DFT results

Compound & Theory & Remark & Result \\
\hline
interface between a-La$_{0.6}$Al$_{0.4}$O$_{1.09}$N$_{0.27}$ and GaN & r2SCAN with hybrid band edges & a learned potential made the glass & hole barrier -0.517 eV \\
Re(0001)/LaAlO$_{3}$(11$\bar{2}$0) (rhombohedral perovskite type) & r2SCAN+rVV10 with HSE06 band edges & - & electron barrier 1.49 eV \\
R-3 CaSnO3(0001) on Fm-3m NaCl(100) & r2SCAN+rVV10 & - & work of separation 0.49 J/m²; shortest distance across 2.29 Å; interface dipole -1.92 eV \\
Ga(010)/Mo$_{5}$Si$_{3}$(101) (W5Si3 type) & r2SCAN+rVV10 & - & work of separation 2.86 J/m²; work of adhesion (at most twice the metal's surface energy) 2.64 J/m²; contact angle 0 degrees; spacing 1.21 Å \\
YGa$_{2}$(0001) (P6/mmm)/Rb$_{2}$SnCl$_{6}$(111) (Fm$\bar{3}$m) stack & r2SCAN+rVV10 & - & interface dipole 0.45 eV \\
Hf$_{2}$Ni in contact with GaN(0001) & r2SCAN with HSE06 band edges & this method failed its lab check & electron barrier 0.67 eV; hole barrier 2.48 eV \\
AgScSe$_{2}$(10$\bar{1}$2) (P$\bar{3}$m1)/BeSe(110) (F$\bar{4}$3m) stack & r2SCAN+rVV10 & - & work of separation 0.35 J/m²; shortest distance across 2.27 Å; interface dipole -0.08 eV \\
InAlAs (In fraction 0.5625)/In$_{0.8125}$Ga$_{0.1875}$As$_{0.1875}$P$_{0.8125}$ heterojunction, (110) orientation, at the in-plane lattice constant of InP & HSE06+SOC & - & electron barrier from the first layer into the second -0.247 eV; hole barrier from the first layer into the second 0.113 eV; calculated first layer's gap 1.299 eV; calculated second layer's gap 1.165 eV \\